BSE on r2SCAN gives high-pressure Ama2 LiBH₄ (element: Li) a Bethe-Salpeter exciton binding energy E_b of the first Li 1s absorption peak of 1.7 eV and a X-ray linear dichroism (XLD) at the lithium K edge of 9.84 Mb.